With r2SCAN, averaged at 300 K, we obtain for Al7LiN10Si2 [P21, monoclinic] an average effective mass of holes of 3.06 m_0.

With a calculation of effective masses (r2SCAN on HSE06's structure, without spin-orbit coupling), we obtain for KLuZnSe3 [Cmcm] an average effective mass of holes of 0.66 m_0, a conduction-band density of states effective mass of 0.49 m_0, a smallest principal value of the conduction-band effective mass tensor of 0.25 m_0, a m*_e along the heaviest axis of 0.83 m_0, a splitting between the lowest and next conduction bands at the conduction band minimum of 0.51 eV and a valence-band DOS effective mass of 1.19 m_0.